DFT results

crystal, system, theory, remark, result
elementary step Ru(C2H4)F4* → RuF4* + C2H4* on RuAl(110) with mixed Al/Ru termination, -, r2SCAN+rVV10//rev-vdW-DF2, this method puts whole depositions too far uphill; the energy of spin polarization is rev-vdW-DF2's; the slab's lower magnetic state isn't used, "surface reaction energy ΔE, each adsorbate in its own cell -0.53 eV"
tetragonal (P42/nmc) ZrO2 with La on 12.5% of the cation sites and compensating vacancies on 3.12% of the O sites, "clamped to the polar phase's (111) plane at -2% biaxial strain, in its own lowest orientation, one quasi-random Zr28La4O62 cell", HSE06 on r2SCAN+rVV10 geometries, "the same calculation in r2SCAN+rVV10 missed its lab check; the tetragonal cell is distorted, and is tetragonal only on average", energy relative to the antipolar Pbca film -52.1 meV per formula unit
MgO (magnesium oxide), "fluorine–vacancy defect pair (FO–VMg), charge +2, spin 3/2, about C2v symmetry, nucleus: Mg with 6 O at 2.00 to 2.25 Å, 2.25 Å from the atom with the most spin, mean of 2 alike", HSE, "HSE06, which gave the structure, may spread the hole too far; the isotropic part lacks core polarization", ²⁵Mg principal hyperfine coupling constant of smallest magnitude 1.44 MHz; intermediate-magnitude principal value of the ²⁵Mg hyperfine tensor 2.21 MHz; principal value of A(²⁵Mg) with the greatest magnitude 2.21 MHz
"hydroxylated α-cristobalite SiO2(101) (single silanols, 4.9 OH/nm²)", "band of the bend of NH bonded to N and Ru (the lower in wavenumber of 2 such; one mode per cell) at the reacting site after the step O-Ru(EtCp)* + N2H4 → O-Ru(NHNH2)* + EtCpH (earlier: Ru(EtCp)(dmpd) binds at O-H and loses dmpd as Hdmpd; dmpd = 2,4-dimethylpentadienyl), A_cell = 1.6 nm²", GGA-PBEsol, not checked against measurements; the product may have lower forms, IR intensity per cell with the field normal to the surface 6.9 km/mol